Formula, Symmetry, Case, Theory, ¹¹B isotropic HFCC [MHz], ¹¹B anisotropic hyperfine constant b (A∥ = a + 2b) [MHz], CQ(¹¹B) [MHz], Site spin magnetisation (Voronoi-cell integration) [electrons]
h-BN, P63/mmc, "B on N's site next to Be on B's site, at the measured lattice, charge 0, spin 1/2, about Cs symmetry, nucleus: B with 2 B at 1.59 Å, part of the defect and with the most spin", PBEsol on HSE06 geometries, 70.2, 30.5, -5.94, 0.500